DFT results

1. ZnInGaO4 [R3m], Sr on In's site, ordered model, charge -1: DFT-r2SCAN on-site IFC of Sr (softest axis) 6.0 eV/Å², middle eigenvalue of the on-site force-constant matrix of Sr 14.4 eV/Å², on-site IFC of Sr (stiffest axis) 14.4 eV/Å²